Calculations on Heusler InNi₂Sc with r2SCAN yield a 300 K resistivity of 8-nm-wide square nanowires from r2SCAN, corrected for spin-orbit interaction where applicable of 21.7 μΩ·cm, a r2SCAN Drude scattering time τ of electrons at 300 K, including any SOC correction of 11.8 fs, a phonon-limited resistivity at 77 K from the Ziman formula (r2SCAN, including any spin-orbit correction) of 2.64 μΩ·cm, a plasma frequency ω_p (r²SCAN, with any spin-orbit correction) of 5.37 eV, a r2SCAN phonon-limited temperature coefficient of resistivity α at 300 K with any correction for spin-orbit coupling of 0.352 % per K and a maximum-to-minimum directional resistivity ratio from r2SCAN with any spin-orbit coupling correction of 1.00. With r2SCAN, we obtain for orthorhombic Co-Ni compound Co₂Ni (No. 62) an E_f of 0.00 eV/atom. With r²SCAN+rVV10, quasi-harmonic to first order, we obtain for trigonal Ba-Mg-Bi compound BaMg₂Bi₂ (No. 164) a r2SCAN-calculated average linear thermal expansivity at T = 300 K of 13.5 ppm/°C, a mean linear CTE (300–1000 K, r2SCAN) of 13.9 ppm/°C, a r2SCAN-calculated mean Grüneisen constant at 300 K of 1.25 and an isochoric temperature derivative of pressure at 300 K from r2SCAN of 1.47 MPa/K. With r²SCAN+rVV10, we obtain for orthorhombic lanthanum indium selenide (La₃InSe₆) (No. 36) a lattice contribution to the thermal conductivity along a at 300 K (Boltzmann transport, r2SCAN functional) of 2.24 W m-1 K-1, a lattice thermal conductivity along the b axis at 300 K (BTE, r2SCAN) of 1.85 W m-1 K-1, a κ_ph ∥ c (300 K, BTE, r2SCAN) of 2.34 W m-1 K-1, a κ-weighted median phonon MFP (r2SCAN, BTE, 300 K) of 60.6 nm, a κ_L (avg., isotopically pure, 300 K, r2SCAN-BTE) of 2.16 W m-1 K-1 and a 4ph scattering rate Γ_4ph normalised by the total rate for heat-carrying modes at 300 K (BTE with r2SCAN force constants) of 5.1 %.